Simulation summary

According to BEEF-vdW, the neutral platinum vacancy (V_{Pt}) (site 3 of 3) in tetragonal Al₃Ca₂MgPt₄ in P4̄m2, tetragonal (40-atom supercell, elemental reference states) (remark: doubtful: it includes the strain energy of another functional's geometry) has a formation energy of 2.78 eV.